Calculated properties

* Ti2CoAl5 (P4/mmm), at 4.5 GPa: LDA+SOC net magnetic moment μ 0.03 Bohr magnetons per atom
* MoPt2Se6 (C2/m, monoclinic): MGGAC net magnetic moment μ 0.23 Bohr magnetons per atom